formula	symmetry	system	functional	result
tetragonal Ti2RhSi2(100) surface	No. 127	12.2 Å film	r²SCAN+SOC	density of states within about 0.2 eV of the Fermi level 0.527 states/eV per atom
orthorhombic RuCoCu2Al5(010) surface	No. 44	18.5 Å film	MS-PBEl	density of states within about 0.2 eV of the Fermi level 0.488 states/eV per atom; spin polarisation near the Fermi level -1.31 %; largest spin moment on one atom 1.622 μB